First-principles data

formula & space group & case & method & remark & surface energy per unit area [J/m^2] \\
\hline
tetragonal La$_2$SnSb$_2$Te$_2$Se & P4/nmm, tetragonal & (001) slab & r2SCAN+rVV10 & - & 0.28 \\
tetragonal SrLa$_2$Y$_2$Al$_2$SiO$_{12}$ & I4$_1$/acd, tetragonal & (101) slab & r2SCAN & - & 1.58 \\
trigonal BeTiN$_2$ & P3m1, trigonal & (01-12) slab & r2SCAN & - & 1.46 \\
triclinic Cu$_3$O$_2$(O$_2$) & P-1, triclinic & (011) slab & r2SCAN+U+rVV10 & may be polar & 1.05 \\
tetragonal Ga$_8$Al$_7$BiAs$_{16}$ & I-42m, tetragonal & (211) slab & r2SCAN & - & 0.82 \\
La4Cu2Te3 & C2/m & (113) surface & r2SCAN & - & 0.62 \\
D019 LaAl$_3$ & - & (10-11) slab & r2SCAN & - & 1.23 \\
hexagonal KTaTe$_2$ & P6$_3$/mmc, hexagonal & (21-30) slab & r2SCAN+rVV10 & - & 0.52 \\